Computed values

## rock-salt IRb
PBE+SOC results
effective mass of electrons: 0.34 m_0
experiment: electron mass 0.72 m_e (polaron mass, low temperature, cyclotron resonance)